DFT results

We ran DFT (r2SCAN) on Cr substituting for Si in GeSi3 (P-4m2) (ordered alloy, Wyckoff position 2g with 2 Si and 2 Ge neighbors at an average distance of 2.38 Å) and found that its number of unpaired electrons in the 0 charge state is 2, its number of unpaired electrons in the -1 charge state is 3, its Cr local moment for q = 0 (PAW sphere) is 2.70 μ_B and its Cr local moment for q = -1 (PAW sphere) is 2.90 μ_B.

We ran r2SCAN + Landauer transport on Ru-site S in the Σ5 (210)/[001] symmetric tilt GB of RuAl with the CsCl structure (boundary loaded with 0.84 solute atoms per nm²) (remark: this method missed its lab check on pure metals' clean boundaries; may not be converged) and found that its excess specific resistance relative to the clean boundary is 0.19 fΩ m², its Sharvin-corrected specific resistance is 1.99 fΩ m², its mean electron reflectivity is 72.7 % and its area-normalized Landauer conductance is 0.3648 ×10¹⁵ S/m².

We ran r2SCAN+rVV10 on the reaction SiH2Cl* → SiHCl* + H* (decomposition of an adsorbed fragment; the group's H moves to a surface Si atom that is three or more bonds from its site, and its Si atom bonds to a surface Si atom that is two bonds from its site) at the two atoms of one dimer (Si-SiH2Cl and Si-Cl) on otherwise clean Si(001)-2×1, with one C atom just under the site (2.36 nm² cell) (remark: this method missed its lab check on barriers) and found that its forward activation energy is 0.99 eV.

We ran ωB97X-D3(BJ) on gaseous Mo(NtBu) (name: (tert-butylimido)molybdenum) (remark: a ground state's spin is unsure) and found that its Hirshfeld charge on Mo is 0.13 e, its Hirshfeld partial charge of the tert-butylimido (NtBu) ligand is -0.13 e, its Hirshfeld atomic spin population of molybdenum is 2.15 and its Hirshfeld spin on the t-butylimido ligand is -0.14.